DFT results

At the DFT-PBE level, Tb₃Fe₂Si₃ in Cmcm shows an energy of formation of -0.6 eV per atom.
According to DFT-PBEsol, In6S7 in P21/m has an energy of formation of -0.5 eV per atom.
At the DFT (LDA) level, CuC₂N₂S₂ in P1̄ shows an energy of formation of 0.2 eV per atom.
According to r2SCAN+D3(BJ), TaNbS₂Te₂ in P3m1 has an energy of formation of -0.8 eV per atom.
According to DFT-PBEsol, pyrite-type iridium oxide has an energy of formation of -0.8 eV per atom. Measurements on IrO2 (tetragonal, P42/mnm) find a formation enthalpy of -249.4 kJ/mol (298 K).
According to DFT-r2SCAN, CuZnO₂ in P6̄m2 (remark: doubtful) has an energy of formation of -1.1 eV per atom.
At the DFT-PBE level, AgGa₂ in P4/mmm shows an energy of formation of 0.0 eV per atom.
According to SevenNet-0 (machine-learned potential), NiAgIn₄ in I422 has an energy of formation of 0.0 eV per atom.